Computed values

Calculations on CrSiTe3 (R-3) (+1.6% uniaxial strain along [1-100]) with r2SCAN+D3(BJ) yield a softest optical mode frequency at q = 0 (negative if unstable) of 79.74 cm^-1.
With rVV10, we obtain for monoclinic ZrSe2Br2 (C2/m, monoclinic) ((001) plane strained biaxially by -1.2%) a softest optical mode frequency at q = 0 (negative if unstable) of 53.43 cm^-1.
With PET-OMat-S (machine-learned potential), we obtain for cubic GaCuRhTi (F-43m, cubic) ((111) plane strained biaxially by +2.4%) a softest optical mode frequency at q = 0 (negative if unstable) of 79.94 cm^-1.
With HSE, we obtain for KTlSr2Br6 (R3) a softest optical mode frequency at q = 0 (negative if unstable) of 36.47 cm^-1.
Calculations on Cs3KS2 (P-4m2) with GGA-PBEsol yield a softest optical mode frequency at q = 0 (negative if unstable) of 38.29 cm^-1, a ⟨ε∞⟩ of 3.555, an average κL at 300 K of 0.640 W/(m·K), a κL (⊥ c, 300 K) of 0.663 W/(m·K), a lattice thermal conductivity κL along c at 300 K of 0.594 W/(m·K) and an average lattice thermal conductivity of the isotopically pure crystal at 300 K of 0.640 W/(m·K).
With HISS+SOC, we obtain for L12 Pt3Sn (Pm-3m) (+0.5% biaxial strain in the (111) plane) a softest optical mode frequency at q = 0 (negative if unstable) of 96.64 cm^-1.
Calculations on rhombohedral Mo2V3 (R-3m, rhombohedral) (under an applied pressure of 6 GPa) with GGA-PBEsol yield a softest optical mode frequency at q = 0 (negative if unstable) of 215.4 cm^-1.
Calculations on monoclinic CdBa2B2O6 (C2/m, monoclinic) (uniaxial [010] strain of +1%) with GGA-PBEsol yield a softest optical mode frequency at q = 0 (negative if unstable) of 85.35 cm^-1, a ⟨ε∞⟩ of 3.671 and a static refractive index n(0) averaged over directions of 1.916.
With PET-OMAD-S (machine-learned potential), we obtain for CsSnH (Ama2) a softest optical mode frequency at q = 0 (negative if unstable) of 40.64 cm^-1.
With GFN1-xTB (tight binding), we obtain for cubic Ir7Rh (Fm-3m, cubic) a softest optical mode frequency at q = 0 (negative if unstable) of 88.60 cm^-1.
Calculations on monoclinic ordered Cd0.5Hg0.5Se0.25S0.75 (C2, monoclinic) with r²SCAN yield a softest optical mode frequency at q = 0 (negative if unstable) of 26.25 cm^-1.
With GGA-PBEsol, we obtain for kesterite-type CZTSe ((100) plane strained biaxially by +0.5%) a softest optical mode frequency at q = 0 (negative if unstable) of 59.49 cm^-1.